| compound | symmetry | case | theory | remark | hole effective mass (harmonic mean over directions) [m_e] |
|---|---|---|---|---|---|
| Mg2HgZn2Se5 | I-4m2 | - | r2SCAN+SOC | - | 0.385 |
| Pb2 Se1 Sn1 Te2 | P3m1 | - | r²SCAN | doubtful | 0.096 |
| HfZr2S3Se3 | Cm | - | TASK | - | 0.409 |
| Cd1 S3 Se2 Zn4 | I-4m2 | - | vdW-DF2 | - | 0.308 |
| zinc-blende MgSe | - | - | GGA-PBEsol | - | 0.494 |
| Ca1 Ga1 I3 | C2/m | - | LDA | - | 1.026 |
| SrGa2S4 | I422 | - | MS1 | - | 0.920 |
| Br4 Nb1 O1 Tl1 | C2 | atomically thin sheet, number of layers: 1 | r²SCAN | - | 0.609 |
| MgPb7S8 | C2/m | - | r²SCAN | - | 0.290 |
| Cs1 N4 Rb1 V2 | F-43m | - | optB86b-vdW | doubtful | 0.257 |
| WMoS2Se2 | Pmc21 | sheet, 2 layers | rev-vdW-DF2 | - | 1.354 |
| Ge3 S1 Se1 Te1 | Cm | - | rev-vdW-DF2 | - | 0.071 |
| Mg5 S1 Te4 | I-4m2 | - | mBEEF | - | 0.588 |
| Ag2 Cl5 F1 Sn1 | I4mm | - | r²SCAN | doubtful: it relaxed to a cell whose proportions differ from the given one's by over 8% | 0.620 |
| Cs1 K2 Na4 Rb1 Se4 | I4mm | - | rSCAN | - | 1.315 |
| scrutinyite-type SnO₂ | - | - | HSE | doubtful | 1.498 |